Calculated properties

LiBF$_4$ [P3$_1$21, trigonal], p-type carriers by r²SCAN + spin-orbit coupling (remark: The holes are so heavy that they may hop rather than move in bands, which the calculation assumes) -> Seebeck coefficient at room temperature and a carrier concentration of 1e+18 cm⁻³ 880 μV K⁻¹, Seebeck coefficient at room temperature and a carrier concentration of 1e+19 cm⁻³ 682 μV K⁻¹, Seebeck coefficient at room temperature and a carrier concentration of 1e+20 cm⁻³ 484 μV K⁻¹, Seebeck coefficient at room temperature and a carrier concentration of 1e+21 cm⁻³ 286 μV K⁻¹
PbZrO4 [I41/a], electrons by r²SCAN + spin-orbit coupling -> Seebeck coefficient at room temperature and a carrier concentration of 1e+18 cm⁻³ -385 μV K⁻¹, Seebeck coefficient at room temperature and a carrier concentration of 1e+19 cm⁻³ -197 μV K⁻¹, Seebeck coefficient at room temperature and a carrier concentration of 1e+20 cm⁻³ -62 μV K⁻¹
NaLiSe [Pnma, orthorhombic], mobile electrons by r²SCAN + spin-orbit coupling -> Seebeck coefficient at room temperature and a carrier concentration of 1e+18 cm⁻³ -322 μV K⁻¹, Seebeck coefficient at room temperature and a carrier concentration of 1e+19 cm⁻³ -142 μV K⁻¹, Seebeck coefficient at room temperature and a carrier concentration of 1e+20 cm⁻³ -38 μV K⁻¹
YPSe3S [P-1], holes by r²SCAN + spin-orbit coupling -> Seebeck coefficient at room temperature and a carrier concentration of 1e+18 cm⁻³ 609 μV K⁻¹, Seebeck coefficient at room temperature and a carrier concentration of 1e+19 cm⁻³ 411 μV K⁻¹, Seebeck coefficient at room temperature and a carrier concentration of 1e+20 cm⁻³ 220 μV K⁻¹, Seebeck coefficient at room temperature and a carrier concentration of 1e+21 cm⁻³ 74 μV K⁻¹
CdGeAsP [I2$_1$2$_1$2$_1$, orthorhombic], p-type carriers by r²SCAN + spin-orbit coupling (remark: The undoped crystal's own electrons and holes change the coefficient by 10 μV/K or more up to 10¹⁸ per cm³ at 900 K, and the second set's often at heavier doping and lower temperature too. Those values hang on the gap, and on giving electrons and holes the same relaxation time. r2SCAN usually makes a gap too narrow. HSE06 gives these bands a gap of 1.07 eV) -> Seebeck coefficient at room temperature and a carrier concentration of 1e+18 cm⁻³ 368 μV K⁻¹, Seebeck coefficient at room temperature and a carrier concentration of 1e+19 cm⁻³ 205 μV K⁻¹, Seebeck coefficient at room temperature and a carrier concentration of 1e+20 cm⁻³ 107 μV K⁻¹, Seebeck coefficient at room temperature and a carrier concentration of 1e+21 cm⁻³ 46 μV K⁻¹
Na$_2$ZnSi$_2$O$_6$ [Fdd2, orthorhombic], mobile electrons by r²SCAN + spin-orbit coupling -> Seebeck coefficient at room temperature and a carrier concentration of 1e+18 cm⁻³ -398 μV K⁻¹, Seebeck coefficient at room temperature and a carrier concentration of 1e+19 cm⁻³ -208 μV K⁻¹, Seebeck coefficient at room temperature and a carrier concentration of 1e+20 cm⁻³ -65 μV K⁻¹
Rb$_2$S$_2$ [P$\bar{6}$2m, hexagonal], p-type carriers by r²SCAN + spin-orbit coupling -> Seebeck coefficient at room temperature and a carrier concentration of 1e+18 cm⁻³ 736 μV K⁻¹, Seebeck coefficient at room temperature and a carrier concentration of 1e+19 cm⁻³ 538 μV K⁻¹, Seebeck coefficient at room temperature and a carrier concentration of 1e+20 cm⁻³ 344 μV K⁻¹, Seebeck coefficient at room temperature and a carrier concentration of 1e+21 cm⁻³ 171 μV K⁻¹
K2MoO4 [C2/m], electrons by r²SCAN + spin-orbit coupling -> Seebeck coefficient at room temperature and a carrier concentration of 1e+18 cm⁻³ -664 μV K⁻¹, Seebeck coefficient at room temperature and a carrier concentration of 1e+19 cm⁻³ -465 μV K⁻¹, Seebeck coefficient at room temperature and a carrier concentration of 1e+20 cm⁻³ -268 μV K⁻¹, Seebeck coefficient at room temperature and a carrier concentration of 1e+21 cm⁻³ -85 μV K⁻¹
Na$_2$MgGeO$_4$ [Pc, monoclinic], p-type carriers by HSE06 + spin-orbit coupling (remark: The holes are so heavy that they may hop rather than move in bands, which the calculation assumes) -> Seebeck coefficient at room temperature and a carrier concentration of 1e+18 cm⁻³ 770 μV K⁻¹, Seebeck coefficient at room temperature and a carrier concentration of 1e+19 cm⁻³ 572 μV K⁻¹, Seebeck coefficient at room temperature and a carrier concentration of 1e+20 cm⁻³ 375 μV K⁻¹, Seebeck coefficient at room temperature and a carrier concentration of 1e+21 cm⁻³ 188 μV K⁻¹
Sb$_2$TeS$_5$ [Cmcm, orthorhombic], mobile electrons by r²SCAN + spin-orbit coupling (remark: The undoped crystal's own electrons and holes change the coefficient by 10 μV/K or more up to 10¹⁸ per cm³ at 600 K and up to 10¹⁹ at 900 K, and the second set's often at heavier doping and lower temperature too. Those values hang on the gap, and on giving electrons and holes the same relaxation time. r2SCAN usually makes a gap too narrow. HSE06 gives these bands a gap of 0.65 eV) -> Seebeck coefficient at room temperature and a carrier concentration of 1e+18 cm⁻³ -453 μV K⁻¹, Seebeck coefficient at room temperature and a carrier concentration of 1e+19 cm⁻³ -259 μV K⁻¹, Seebeck coefficient at room temperature and a carrier concentration of 1e+20 cm⁻³ -90 μV K⁻¹, Seebeck coefficient at room temperature and a carrier concentration of 1e+21 cm⁻³ -6 μV K⁻¹
C$_{20}$H$_{12}$FeN$_8$Pt [P$\bar{1}$, triclinic], mobile electrons by r²SCAN + spin-orbit coupling (remark: The undoped crystal's own electrons and holes change the coefficient by 10 μV/K or more up to 10¹⁸ per cm³ at 900 K, and the second set's often at heavier doping and lower temperature too. Those values hang on the gap, and on giving electrons and holes the same relaxation time. r2SCAN usually makes a gap too narrow. HSE06 gives these bands a gap of 2.79 eV; The electrons are so heavy that they may hop rather than move in bands, which the calculation assumes) -> Seebeck coefficient at room temperature and a carrier concentration of 1e+18 cm⁻³ -740 μV K⁻¹, Seebeck coefficient at room temperature and a carrier concentration of 1e+19 cm⁻³ -542 μV K⁻¹, Seebeck coefficient at room temperature and a carrier concentration of 1e+20 cm⁻³ -342 μV K⁻¹, Seebeck coefficient at room temperature and a carrier concentration of 1e+21 cm⁻³ -128 μV K⁻¹
La$_2$OS$_2$ [P2$_1$/c, monoclinic], mobile electrons by HSE06 + spin-orbit coupling -> Seebeck coefficient at room temperature and a carrier concentration of 1e+18 cm⁻³ -641 μV K⁻¹, Seebeck coefficient at room temperature and a carrier concentration of 1e+19 cm⁻³ -444 μV K⁻¹, Seebeck coefficient at room temperature and a carrier concentration of 1e+20 cm⁻³ -253 μV K⁻¹, Seebeck coefficient at room temperature and a carrier concentration of 1e+21 cm⁻³ -94 μV K⁻¹
TaPtTe$_5$ [Cmcm, orthorhombic], p-type carriers by r²SCAN + spin-orbit coupling (remark: The undoped crystal's own electrons and holes change the coefficient by 10 μV/K or more up to 10²¹ per cm³ at 300 K, up to 10²¹ at 600 K and up to 10²¹ at 900 K, and the second set's often at heavier doping and lower temperature too. Those values, of which some even have their sign reversed, hang on the overlap, and on giving electrons and holes the same relaxation time. r2SCAN can close a real gap) -> Seebeck coefficient at room temperature and a carrier concentration of 1e+18 cm⁻³ 4 μV K⁻¹, Seebeck coefficient at room temperature and a carrier concentration of 1e+19 cm⁻³ 4 μV K⁻¹, Seebeck coefficient at room temperature and a carrier concentration of 1e+20 cm⁻³ 4 μV K⁻¹, Seebeck coefficient at room temperature and a carrier concentration of 1e+21 cm⁻³ -1 μV K⁻¹
Mg$_2$ZnF$_6$ [Pnnm, orthorhombic], mobile electrons by r²SCAN + spin-orbit coupling -> Seebeck coefficient at room temperature and a carrier concentration of 1e+18 cm⁻³ -418 μV K⁻¹, Seebeck coefficient at room temperature and a carrier concentration of 1e+19 cm⁻³ -226 μV K⁻¹, Seebeck coefficient at room temperature and a carrier concentration of 1e+20 cm⁻³ -75 μV K⁻¹
Na$_2$ZnAlF$_7$ weberite, mobile electrons by r²SCAN + spin-orbit coupling -> Seebeck coefficient at room temperature and a carrier concentration of 1e+18 cm⁻³ -418 μV K⁻¹, Seebeck coefficient at room temperature and a carrier concentration of 1e+19 cm⁻³ -226 μV K⁻¹, Seebeck coefficient at room temperature and a carrier concentration of 1e+20 cm⁻³ -75 μV K⁻¹
cubic double perovskite Ba$_2$ScTaO$_6$, p-type carriers by r²SCAN + spin-orbit coupling -> Seebeck coefficient at room temperature and a carrier concentration of 1e+18 cm⁻³ 747 μV K⁻¹, Seebeck coefficient at room temperature and a carrier concentration of 1e+19 cm⁻³ 549 μV K⁻¹, Seebeck coefficient at room temperature and a carrier concentration of 1e+20 cm⁻³ 352 μV K⁻¹, Seebeck coefficient at room temperature and a carrier concentration of 1e+21 cm⁻³ 166 μV K⁻¹